[DFT (PBEsol)] SrMnZnAs in P4/nmm, on the lattice of SrMnZnP: density of states within about 0.2 eV of the Fermi energy = 0.532 states/eV per atom, degree of spin polarisation around EF = 3.28 %, maximum local spin moment = 1.744 μB
[DFT (PBEsol)] intermetallic Ru₄Ni₅ in I4/m: formation energy = 0.22 eV per atom